Computed values

HSE06 on r²SCAN geometries predicts that the nearest metal to an H on metal at an O vacancy holding one H (charge +1) in amorphous oxide of In and Ga in the atomic ratio 1:1 (remark: such values missed their lab check, which had only other elements; a learned potential made the glass; some sites include a lasting rearrangement of the glass) has an absolute value of C_Q(¹¹⁵In), averaged over 4 In-occupied sites of 251 MHz, a smallest ¹¹⁵In NMR quadrupolar coupling magnitude C_Q among 4 sites where the atom in question is indium of 212 MHz, a magnitude of the ¹¹⁵In NQCC C_Q, highest of 4 In-occupied sites of 298 MHz and a spread (1 s.d.) in the absolute value of the nuclear quadrupole coupling constant C_Q of ¹¹⁵In among 4 sites where the atom is indium of 38 MHz.